Calculated properties

We ran r²SCAN+rVV10 on a free-standing (101) film of 8 cation layers cut from polar orthorhombic (Pca21) HfO2 (polar axis c, at +1.5% biaxial strain, with 1 × (OH⁻ added on the positive face and H⁺ added on the negative face) per 37 Å² cell) (remark: not checked against measurements) and found that its in-plane stress along the cell's 5.09 Å edge (of the equally strained bulk crystal, positive if tensile) is 6.54 GPa, its in-plane stress perpendicular to the cell's 5.09 Å edge (of the equally strained bulk crystal, positive if tensile) is 5.15 GPa, its in-plane shear stress magnitude along the cell's 5.09 Å edge (of the equally strained bulk crystal) is 0.05 GPa, its surface stress along the cell's 5.09 Å edge (positive if tensile) is -2.45 N/m, its surface stress perpendicular to the cell's 5.09 Å edge (positive if tensile) is 2.09 N/m and its magnitude of the shear surface stress along the cell's 5.09 Å edge is 0.62 N/m.